Computed values

According to MACE-MPA-0 (machine-learned potential), B2 MnPd (remark: not the ground state; without LO-TO splitting) has a top zone-centre optical mode of 184 cm-1. According to r²SCAN, an isolated sheet of GeSSb$_2$Te$_3$ (-1.5% in-plane uniaxial strain perpendicular to the shortest lattice vector) (remark: doubtful) has a conduction band minimum below the vacuum level of 4.46 eV.